Simulation summary

- tmm ligand loss from Ru(tmm)(CO)3* to give Ru(CO)3* and tmm* on Ru(10-15), tmm: trimethylenemethane: optB88-vdW//rev-vdW-DF2 (remark: the same calculation in rev-vdW-DF2 missed its lab check; an earlier saddle may be higher; it probably has a faster way to split; no saddle was found on the path) energy of the proposed path's top above the adsorbed reactant 0.34 eV, energy of the proposed path's top relative to the gas-phase reactant -4.24 eV